Computed values

Crystal; Space group; Theory; Remark; Result; lab value
Hf2BO8P; I-4; HSE06 hybrid DFT; -; "calculated least direct gap 5.74 eV; calculated band gap with spin-orbit coupling 5.52 eV"; -
V2MgRb2Cs4O8Te; P-3m1; r2SCAN meta-GGA; -; calculated least direct gap 2.21 eV; -
WBe3N4; Pmn21; HSE06 hybrid DFT; -; "calculated least direct gap 4.48 eV; calculated band gap with spin-orbit coupling 4.09 eV"; -
tetragonal rutile SnO2; -; HSE06 hybrid DFT; -; "calculated least direct gap 2.84 eV; calculated band gap with spin-orbit coupling 2.85 eV"; band gap = 3.59 eV (rutile), band gap = 3.6 eV (bulk)
YTbLi2Te4; P2/m; HSE06 hybrid DFT; 4f levels left out; "calculated least direct gap 1.01 eV; calculated band gap with spin-orbit coupling 0.75 eV"; -
Ta7O13N3; R3m; HSE06 hybrid DFT; -; "calculated least direct gap 3.58 eV; calculated band gap with spin-orbit coupling 3.55 eV; density 4.16 g/cm³; energy above competing phases 196 meV/atom"; -
FeBiCl4; Pban; HSE06 hybrid DFT; -; calculated least direct gap 3.11 eV; -
SrCaBN2I; R3m; r2SCAN meta-GGA; -; calculated least direct gap 3.48 eV; -
HfGeO4; P1; HSE06 hybrid DFT; -; "calculated least direct gap 5.07 eV; calculated band gap with spin-orbit coupling 5.06 eV"; -
Ti2O3(HF)(OH)F·2H2O; P-1; HSE06 hybrid DFT; -; calculated least direct gap 4.67 eV; -
YNiO3; Pnma; HSE06 hybrid DFT; -; calculated least direct gap 1.11 eV; -
InTlBr3; P21/c; HSE06 hybrid DFT; -; "calculated least direct gap 3.63 eV; calculated band gap with spin-orbit coupling 3.48 eV"; -
NH4GeCl3; Pna21; HSE06 hybrid DFT; -; calculated least direct gap 3.90 eV; -
Ca2GaO5B; Ima2; HSE06 hybrid DFT; -; calculated least direct gap 4.88 eV; -
La4GeTe4; Cmce; r²SCAN+D4; -; "calculated least direct gap 0.20 eV; calculated band gap with spin-orbit coupling 0.00 eV"; -
Ge7Si; P-43m; HSE06 hybrid DFT; -; "calculated least direct gap 1.13 eV; calculated band gap with spin-orbit coupling 0.74 eV"; -
AlZnRbF6; Imma; HSE06 hybrid DFT; -; calculated least direct gap 7.38 eV; -
ThO4C; Pmma; r²SCAN+rVV10; -; calculated least direct gap 4.42 eV; -
CsRbLiGaAs2; Cmce; HSE06+D3; -; "calculated least direct gap 1.59 eV; calculated band gap with spin-orbit coupling 1.44 eV; density 4.79 g/cm³; energy above competing phases 9 meV/atom"; -
PaNS; Pnma; HSE06 hybrid DFT; -; calculated least direct gap 1.44 eV; -
Nb6SrO16; Amm2; HSE06 hybrid DFT; -; "calculated least direct gap 3.80 eV; calculated band gap with spin-orbit coupling 3.14 eV"; -
GaBAs2; I-42d; HSE06 hybrid DFT; -; "calculated least direct gap 1.63 eV; calculated band gap with spin-orbit coupling 1.39 eV"; -
Bi2O3; Ia-3; HSE06 hybrid DFT; -; "calculated least direct gap 2.71 eV; calculated band gap with spin-orbit coupling 1.94 eV; density 9.08 g/cm³; energy above competing phases 129 meV/atom"; "Bi2O3 (phase not stated): band gap = 2.8 eV (300 K, direct); Bi2O3 (α, P21/c): density = 9.2 g/cm³ (directly measured density); Bi2O3 (β, tetragonal, P-421c): band gap = 2.58 eV"
Ra3In4Se5; P-3m1; HSE06 hybrid DFT; -; "calculated least direct gap 1.56 eV; calculated band gap with spin-orbit coupling 1.41 eV"; -
PtBaTe2; Cmcm; HSE06 hybrid DFT; -; "calculated least direct gap 0.20 eV; calculated band gap with spin-orbit coupling 0.07 eV"; -
KFeSi3O8; P3; r²SCAN+U; -; calculated least direct gap 3.62 eV; -
elpasolite LaNaCs2I6; -; HSE06 hybrid DFT; -; "calculated least direct gap 4.30 eV; density 3.95 g/cm³; energy above competing phases 17 meV/atom"; LaNaCs2I6 (elpasolite): density = 4.2 g/cm³ (approximate value, Ce-doped)
BeRb2SiS4; C2/c; HSE06 hybrid DFT; -; calculated least direct gap 3.62 eV; -
Zn11Mg3O14; P3; HSE06 hybrid DFT; -; calculated least direct gap 3.04 eV; -
BaB2O4; Pbcn; r2SCAN meta-GGA; -; calculated least direct gap 5.32 eV; -
1T-TiS2; -; HSE06 hybrid DFT; -; calculated least direct gap 1.12 eV; -
GeMo2O8; Pnnm; HSE06 hybrid DFT; -; "calculated least direct gap 5.38 eV; density 3.69 g/cm³; energy above competing phases 31 meV/atom"; -